DFT results

* (100)-oriented 180° domain boundary in polar orthorhombic HfO$_2$, space group Pca2_1, with the tetragonal pattern reversed and the polar layers in register, strained across the polar axis by +1.5% along a and 0% along b: LDA on r²SCAN+rVV10 geometries (remark: not checked against measurements) domain wall energy density 277.1 mJ/m², activation energy for concerted one-step motion of the full wall with oxygen crossing the cation plane 36.7 mJ/m²
* the 180° domain wall on (100) in polar orthorhombic (Pca21) ZrO2, with the tetragonal pattern reversed and the polar layers in register, strained across the polar axis by 0% along a and +1.5% along b: GGA-PBEsol (remark: not checked against measurements) domain wall energy density 259.5 mJ/m², activation energy for concerted one-step motion of the full wall with oxygen crossing the cation plane 21.9 mJ/m², ΔP$_{wall}$, oxygen crossing the cation plane 134.2 μC/cm²
* (010)-oriented 180° domain boundary in polar orthorhombic Hf$_{0.5}$Zr$_{0.5}$O$_2$, space group Pca2_1, with the tetragonal pattern reversed and the polar layers shifted by half a cell, cations ordered in planes that alternate along c, at -3% biaxial strain across the polar axis: LDA on r²SCAN+rVV10 geometries (remark: not checked against measurements) domain wall energy density 221.3 mJ/m², rigid-wall hopping barrier for one step, O staying in its cation tetrahedron 285.5 mJ/m²